Simulation summary

crystal	symmetry	case	functional	remark	result
Ba₂Pt₆GaAs	R3̄m, No. 166	neutral Baᵢ center, 30-atom supercell	HSE06	-	density of electronic states g(E) within roughly 0.4 eV on either side of the Fermi level 0.248 states/eV per atom
AlNi₃Te₄Br₄	P1, No. 1	-	rev-vdW-DF2	-	density of electronic states g(E) within roughly 0.4 eV on either side of the Fermi level 0.651 states/eV per atom
Li₂IrI₃Br₃	P1, No. 1	-	LAK	doubtful: the cells may be in different spin or electronic states, so their differences needn't come from the stated change	density of electronic states g(E) within roughly 0.4 eV on either side of the Fermi level 0.573 states/eV per atom
Y₅Hf₃As₈	R3̄m, No. 166	-	TPSS	-	density of electronic states g(E) within roughly 0.4 eV on either side of the Fermi level 0.309 states/eV per atom
Hf₂V₃Pt	R3̄m, No. 166	neutral Va_Pt center, 24-atom supercell	r²SCAN+rVV10+SOC	-	density of electronic states g(E) within roughly 0.4 eV on either side of the Fermi level 0.979 states/eV per atom
Y₁₅TaIr₁₂Au₄	I4mm, No. 107	-	PBEsol	-	density of electronic states g(E) within roughly 0.4 eV on either side of the Fermi level 0.558 states/eV per atom
TaCuGaAl	Pmmm, No. 47	neutral Cu_Ta center, 32-atom supercell	HSE06	-	density of electronic states g(E) within roughly 0.4 eV on either side of the Fermi level 0.207 states/eV per atom
Nb3TiC2Sn2	P3m1	-	r²SCAN	-	density of electronic states g(E) within roughly 0.4 eV on either side of the Fermi level 0.504 states/eV per atom
HfNbCoSi2	C2/m	-	HSE12s	-	density of electronic states g(E) within roughly 0.4 eV on either side of the Fermi level 0.364 states/eV per atom
Sc3NiAu2	P-3m1	Pt substituting for Au (site 3 of 3), 25% Pt	HISS	-	density of electronic states g(E) within roughly 0.4 eV on either side of the Fermi level 0.491 states/eV per atom
Zr₃IrRh₂Zn₃	P31m, No. 157	neutral v_Rh center, 27-atom supercell	BLYP	-	density of electronic states g(E) within roughly 0.4 eV on either side of the Fermi level 0.757 states/eV per atom
CaRhCoP₂	I4̄m2, No. 119	-	PBEsol	-	density of electronic states g(E) within roughly 0.4 eV on either side of the Fermi level 0.612 states/eV per atom; degree of spin polarisation around E_F 6.95 %; largest atomic spin magnetic moment 0.474 Bohr magnetons
Sn₅Te₇	P3̄m1, No. 164	Br_Te center (site 1 of 4), 1 of 21 replaced	HSE06	-	density of electronic states g(E) within roughly 0.4 eV on either side of the Fermi level 0.448 states/eV per atom
CaPt₂AlSi	P4/nmm, No. 129	neutral v_Pt center (4-fold site), 30-atom supercell	r²SCAN+SOC	-	density of electronic states g(E) within roughly 0.4 eV on either side of the Fermi level 0.469 states/eV per atom
beta-Ti3Au	Pm-3n	Li substituting for Ti, 1 in 24	r²SCAN	-	density of electronic states g(E) within roughly 0.4 eV on either side of the Fermi level 1.036 states/eV per atom
Zr₂PtPdCu₂In₂	P4̄m2, No. 115	neutral Zr_Pt center, 32-atom supercell	BLYP	-	density of electronic states g(E) within roughly 0.4 eV on either side of the Fermi level 0.557 states/eV per atom